Calculated properties

r²SCAN with independent particles and G0W0's gap gives Ba3LuSb2O9 (space group Immm) (gap: G0W0, wavelength: 285, thickness: 500) a spread of the onset of absorption between polarisations of 0.55 eV, an absorption coefficient at 285 nm of 35.39 per μm, an electronic permittivity by independent particles of 4.20 and a Abbe number of 21.1. r²SCAN, for one domain at 0 K predicts that TlBi$_3$O$_4$Br$_2$ (space group Amm2) has a size of the longitudinal piezoelectric coefficient d along c of 15.1 pC/N. r2SCAN gives AgHg(CO3)F (space group P1) a volume of 13.1 Å³/atom. r²SCAN+rVV10 predicts that Na$_2$PdS$_2$ (space group Immm) has a magnetic moment of 0.00 μB/atom. r²SCAN+rVV10 gives ZrHg3Cd5 (space group Fmm2) a formation energy of -0.03 eV/atom. r2SCAN gives LaPdAs2 (space group P4/nmm) a volume of 21.9 Å³/atom. r2SCAN gives CaTl$_3$ (space group Pm-3m) a formation energy of -0.28 eV/atom. r²SCAN+rVV10 gives Cs2Zn2Te5 (space group C2/m) a formation energy of -0.76 eV/atom. r2SCAN predicts that LiTiNi$_2$ (space group Fm-3m) (wavelength: 295, thickness: 10) has a yellowness b* of -6, a chroma C* of 7, a share of sunlight that a flat surface absorbs of 40 %, a transmittance of daylight through a film 10 nm thick of 23 %, a width of the hyperbolic range of photon energy of 0.00 eV and a contrast of the reflectance between polarisations at 295 nm of 0 points. r2SCAN gives AcTeBr (space group Pmmn) an electronic permittivity of 4.84. PBEsol with the coupling to phonons predicts that Ti$_2$MoH$_2$ (space group I4/mmm) has a Sommerfeld coefficient γ of 13.52 mJ/(mol K²). r²SCAN, of the electrons alone, at long wavelengths gives MgAlSiN3 (space group Cc) a refractive index of 2.029 and a birefringence of 0.040.